formula, space group, system, method, remark, result
HfZrO4, Pc, "complex formed by a substitutional N impurity at the O site and a substitutional Al impurity at the Zr site, polar orthorhombic phase, Hf and Zr in alternate (001) planes, charge +1, spin 1/2, on the O site with 1 Hf and 2 Zr at a mean 2.11 Å, about C1 symmetry, nucleus: Hf with 7 O at 2.05 to 2.27 Å, 3.06 Å from the atom with the most spin", r2SCAN on HSE06 geometries, -, net spin on the atom (in its Voronoi cell) 0.009 electrons
4-atom Zn nucleus on an Ir(111) substrate, -, lowest-energy flat-lying configuration, r2SCAN+rVV10, -, shortest Zn-Zn distance within the cluster 2.61 Å; shortest distance to a surface Ir atom 2.50 Å; net Bader charge on the cluster 1.33 e; net Hirshfeld spin moment on the cluster 0.0 μB; adhesion energy against the free cluster frozen in this shape (positive if bound) 8.11 eV
the reactant complex of the gas-phase protolysis W(NH2)Cl5 + NH3 → W(NH2)2Cl4 + HCl, -, singlet, PBE0-D3(BJ)//ωB97X-D3(BJ), not checked against measurements, enthalpy at 298 K relative to the separated reactants -52.5 kJ/mol
amorphous In-Ga-Zn oxide (In:Ga:Zn = 3:1:2), -, "O atom (neighbours Zn at 1.95 Å (which has 4 O), In at 2.13 Å (5 O), In at 2.16 Å (5 O), In at 2.17 Å (6 O); 2.59 Å from the defect) at an O vacancy (charge 0; the missing O was bonded to 4 In; nearest metals In at 2.0 Å, In at 2.1 Å, In at 2.2 Å, In at 2.6 Å and Ga at 3.5 Å)", HSE06 ΔSCF on r2SCAN geometries, not checked against measurements; a learned potential made the glass; includes a lasting rearrangement of the glass, core-level O 1s binding-energy shift (relative to its element's mean in the defect-free film) 0.05 eV
Zn interstitial in a-La2Si2O7, -, "charge state 0, averaged over the lowest-energy site in each cell", PBEsol on r2SCAN geometries, not checked against measurements; a learned potential made the glass, solution energy (against bulk Zn) 1.61 eV; solution energy (against a free Zn atom) 0.03 eV
amorphous InGaZnO_x (In/Ga/Zn molar ratio 3/2/1), -, "O atom (bonded to 1 In and 2 Ga; 2.96 Å from the defect) at interstitial H (charge -1; as a hydroxyl; nearest metals Ga at 2.6 Å, Ga at 2.6 Å, In at 2.6 Å, Ga at 2.6 Å and In at 2.7 Å)", LAK on r2SCAN geometries, "such values missed their lab check; a learned potential made the glass; it may ionize in a larger cell; metals trap two of the electrons, and in HSE06 such forms are almost never as stable as charge +1", quadrupole coupling C_Q of ¹⁷O 5.28 MHz
zincite (ZnO), -, "substitutional As impurity at the O site, total magnetization (μB): 1 for q = +4, 0 for q = +3", DD-r2SCAN, it has rearranged away from the named sites; one charge is never the lowest (negative U); the same atoms are lower as another defect; an unsure charge correction, mass-weighted displacement ΔQ between the charge states (+4/+3) 3.65 amu^½ Å; largest displacement of an atom between the charge states (+4/+3) 0.24 Å
diamond (C), -, "substitutional vanadium atom, charge -1, spin 1, about Td symmetry, nucleus: C with 4 C at 1.52 to 1.55 Å, 3.92 Å from the atom with the most spin, mean of 12 alike", PBEsol on HSE06 geometries, -, isotropic ¹³C hyperfine coupling a -0.12 MHz; axial ¹³C hyperfine coupling b (A∥ = a + 2b) 0.33 MHz; net spin on the atom (in its Voronoi cell) 0.002 electrons
"near-interface Si dangling bond backed by three Si, Al2O3 on Si(001)", -, "0.5 Å into the Si from interface 2, the lower (001) face of Si against Al2O3, total charge 0, reaction: Si-F + H2O → Si-OH + HF", r2SCAN+rVV10, one path at one site in one model; not checked against measurements, forward barrier 1.34 eV; reverse barrier 1.01 eV; reaction energy (final less initial state) 0.32 eV
h-BN, -, "complex formed by interstitial H and a substitutional O impurity at the N site, at the measured lattice, charge 0, Cs symmetry, local vibrational mode: the only one, mainly a stretch of B-H", r2SCAN meta-GGA, -, harmonic wavenumber 2649 cm-1; harmonic wavenumber (D in place of the defect's H) 1942 cm-1; harmonic wavenumber (¹⁰B in place of ¹¹B at a B 1.19 Å from the defect's H) 2658 cm-1
HfO2, Pca21, "C on O's site next to Si on Hf's site, charge +1, spin 1/2, on the O site with 4 Hf at a mean 2.18 Å, about C1 symmetry, nucleus: O with 3 Hf at 2.07 to 2.13 Å, 2.67 Å from the atom with the most spin", r2SCAN on HSE06 geometries, the electron may be partly the host's own, quadrupole coupling eQVzz/h of ¹⁷O 1.68 MHz; net spin on the atom (in its Voronoi cell) 0.034 electrons
single Ni impurity atom in fluorosilicate glass (FSG) (SiOF) with 7% F, -, "charge state +1, averaged over the lowest-energy site in each cell", r2SCAN meta-GGA, this method missed its lab check; the glass is a bond-switching model, distance from Ni to its nearest atom 1.99 Å